alpha-aluminum(III) oxide, N–Zn complex (NO–ZnAl), charge 0, spin 1, about C1 symmetry, nucleus: O with 4 Al at 1.85 to 2.01 Å, 2.63 Å from the atom with the most spin by r2SCAN on HSE06 geometries (remark: in a test radical the isotropic part was over 25% off the all-electron value) → isotropic part of the ¹⁷O hyperfine tensor -5.71 MHz, electron–nuclear dipolar coupling constant T for ¹⁷O (A∥ = A_iso + 2T) -4.64 MHz
HfO₂ (hafnium(IV) oxide) (Pca2₁), Ti–O complex (Ti(Hf)–Oᵢ), charge +1, spin 1/2, about C1 symmetry, nucleus: O with 3 Hf at 2.06 to 2.14 Å, 2.59 Å from the atom with the most spin by r2SCAN on HSE06 geometries (remark: this charge is never the stable one; the electron may be partly the host's own; in a test radical the isotropic part was over 25% off the all-electron value) → isotropic part of the ¹⁷O hyperfine tensor -6.76 MHz, electron–nuclear dipolar coupling constant T for ¹⁷O (A∥ = A_iso + 2T) -4.80 MHz
m-zirconium(IV) oxide, Sc–H complex (Sc(Zr)–Hᵢ), charge -1, spin 1/2, about C1 symmetry, nucleus: O with 4 Zr at 2.14 to 2.29 Å, 2.21 Å from the atom with the most spin by HSE06 (remark: this charge is never the stable one) → isotropic part of the ¹⁷O hyperfine tensor 0.97 MHz, electron–nuclear dipolar coupling constant T for ¹⁷O (A∥ = A_iso + 2T) -6.23 MHz, ¹⁷O nuclear quadrupole coupling e²Qq/h -0.42 MHz, asymmetry parameter of the electric-field-gradient (EFG) tensor 0.82, spin-up minus spin-down electron count in the atom's Voronoi cell 0.066 electrons, site-projected net spin of p character (PAW sphere) 0.015 electrons